Calculated properties

- tetragonal Ga1 Ge1 In1 Te3 (space group No. 107): LDA (VWN) (remark: doubtful: the average over energy may be far from the value at the Fermi level itself, and can even change the other way) density of states N(E) averaged over approximately EF ± 0.2 eV 0.365 states/eV per atom
- orthorhombic Mg1 Pt2 Ti2 (space group No. 71): HSE06 hybrid DFT (remark: doubtful: it includes the strain energy of another functional's geometry) ΔEf -0.80 eV atom⁻¹
- monoclinic K2 O3 Pd1 (space group No. 12): SOGGA11 (remark: doubtful) harmonic average of the effective mass of holes over crystal directions 2.141 m_0
- B2 NiMn: HISS density of states N(E) averaged over approximately EF ± 0.2 eV 0.119 states/eV per atom, spin polarization around the Fermi energy 100 %, largest atomic spin magnetic moment 4.140 Bohr magnetons
- tetragonal Cu1 Pt2 Zn1 (space group No. 123): r2SCAN meta-GGA 300 K lattice-scattering resistivity in the basal plane 5.240 μΩ-cm, 300 K lattice-scattering resistivity along c 4.146 μΩ-cm, electron-phonon coupling strength λ 0.195, electronic mean free path at T = 300 K 22.08 nm
- Al2GeSe (space group I-42d): PET-OMAD-S (machine-learned potential) Hill shear modulus 27.62 GPa, polycrystalline Young's modulus (Hill) 71.44 GPa, elastic stiffness c11 80.66 GPa, elastic stiffness c12 47.96 GPa, elastic stiffness c13 43.99 GPa, elastic stiffness c33 84.65 GPa
- tetragonal Hf1 Sn1 V1 (space group No. 139): r2SCAN meta-GGA length of lattice vector a 3.927 angstrom, lattice constant c 14.91 angstrom, calculated density 10.06 g/cm^3, average nearest-neighbour interatomic distance 2.789 angstrom, Hf–neighbour distance averaged over the 5 closest atoms 2.867 angstrom
- Mg2SeTe (space group P4/mmm): LAK relative energy E_rel (reference: P3m1 structure) 180.9 meV per atom
- monoclinic lead niobate (space group No. 12), -1.5% biaxial strain in the (001) plane: r2SCAN meta-GGA calculated minimum direct band gap 3.252 eV
- Ga3Al2AsSb4 (space group R3m): DFT (PBEsol) ΔEf -0.14 eV atom⁻¹
- HfTa3Cr8 (space group P-4m2): r2SCAN meta-GGA (remark: without LO-TO splitting) highest optical phonon frequency at Γ 406 cm-1
- HfW (space group Fd-3m): DFT-LDA ΔEf 0.08 eV atom⁻¹